First-principles data

## TiNbWAl (I4/mmm)
rMS-RPBEl results
volume: 16.5 Å³ per atom

## Ca2PtAu3 (R-3m)
PET-OMat-S (machine-learned potential) results
enthalpy of formation: -0.71 eV per atom

## Na4AuHCl2 (P2/m)
r2SCAN+D3(BJ)-ATM results
lowest zone-centre optic mode frequency (negative when imaginary): 43.30 cm^-1
average high-frequency dielectric constant: 3.491
polarization-averaged long-wavelength refractive index: 1.868

## Y4AgGa (P4/mmm)
HSE12s+SOC results
D(E) averaged from about 0.2 eV below to about 0.2 eV above EF: 1.037 states/eV per atom

## NbV5 (P-3m1)
PET-MAD-S 1.6 (machine-learned potential) results
enthalpy of formation: 0.03 eV per atom

## TaAu2Cu (P4/mmm)
PET-OMat-S (machine-learned potential) results
volume: 16.3 Å³ per atom

## As4Se4Br3Cl (Cm)
TASK results
harmonic mean of the directional hole effective masses: 0.898 m₀

## GaAl2P2N (Imm2)
MVS results
calculated smallest valence-to-conduction band gap at the same k-point: 1.510 eV

## MnFe5P (P4/mmm)
HSE results
remark: doubtful: the cell isn't fully relaxed
volume: 14.3 Å³ per atom

## ordered PbS0.4Se0.6 (I4/mmm), (001) in-plane biaxial strain of +1.5%
AM05 results
calculated Eg: 0.33 eV

## Cs2MgH4 (I4/mmm), -2.4% biaxial strain in the (100) plane
GGA-PBEsol results
lowest zone-centre optic mode frequency (negative when imaginary): 64.11 cm^-1
average high-frequency dielectric constant: 3.946
polarization-averaged long-wavelength refractive index: 1.987

## HfPtSe3Te (P3m1), (0001) in-plane biaxial strain of +1.5%
rVV10 results
lowest zone-centre optic mode frequency (negative when imaginary): 23.37 cm^-1

## CaRu2Ge2 (I4/mmm)
r²SCAN results
cell length a: 4.259 angstrom
unit-cell parameter c: 9.951 angstrom
density: 7.130 g/cm³
average nearest-neighbor distance ⟨dNN⟩: 2.594 angstrom

## Ti2CuAg3 (P-6m2), (11-20) in-plane biaxial strain of -0.75%
GGA-PBEsol results
volume: 15.4 Å³ per atom

## MgB2GeN4 (I-42m)
PET-OMat-S (machine-learned potential) results
B0: 232 GPa

## ordered Cd0.5Hg0.5Te0.5Se0.5 (Cm)
GGA-PBEsol results
lowest zone-centre optic mode frequency (negative when imaginary): 20.69 cm^-1